r²SCAN gives Mo5WV4 [#123] a real permittivity ε′ at 633 nm of -1.7 and an optical dielectric constant (imaginary part, 633 nm) of 27.
r²SCAN predicts that Pt6Rh2Ni [#12] has an unscreened plasma frequency of 5.15 eV, an rms band velocity at the Fermi level of 3.70 ×10⁵ m/s, a ρ_0 × λ of 7.98 ×10⁻¹⁶ Ω m², a minimum unscreened plasma frequency of 3.19 eV, a maximum plasma frequency of 6.47 eV and a ρλ product along the best axis of 5.15 ×10⁻¹⁶ Ω m².
r²SCAN predicts that V4Ta2Ge3N3 [#15] has a theoretical band gap including spin-orbit coupling of 0.00 eV.
r²SCAN gives Mn2ZrGe2 [#139] an electric field gradient V_zz at Zr of -2.46 ×10²¹ V/m², an asymmetry parameter of the electric field gradient at Zr of 0.00, a magnitude of the Zr quadrupole coupling constant of 10.5 MHz, a highest pure quadrupole resonance frequency of zirconium of 3.14 MHz, an electric field gradient V_zz at Mn of 3.20 ×10²¹ V/m² and an asymmetry parameter of the electric field gradient at Mn of 0.00.